We ran r²SCAN on TiVWMn (space group F-43m) and found that its imaginary dielectric function ε2 (interband only) at 3 eV is 21 and its imaginary dielectric function ε2 (interband only) at 5 eV is 16. When WFeB4 (space group P-6m2) is calculated with r²SCAN, the imaginary dielectric function ε2 (interband only) at 0.5 eV is 57, the imaginary dielectric function ε2 (interband only) at 0.75 eV is 64, the imaginary dielectric function ε2 (interband only) at 1 eV is 52, the imaginary dielectric function ε2 (interband only) at 1.25 eV is 32, the imaginary dielectric function ε2 (interband only) at 1.5 eV is 24 and the imaginary dielectric function ε2 (interband only) at 2 eV is 21. We ran r²SCAN on TiIrPtAl (space group I-4m2) and found that its imaginary dielectric function ε2 (interband only) at 3 eV is 26 and its imaginary dielectric function ε2 (interband only) at 5 eV is 9.5. We ran r²SCAN on Zr4O (space group R-3) and found that its imaginary dielectric function ε2 (interband only) at 3 eV is 16 and its imaginary dielectric function ε2 (interband only) at 5 eV is 7.8.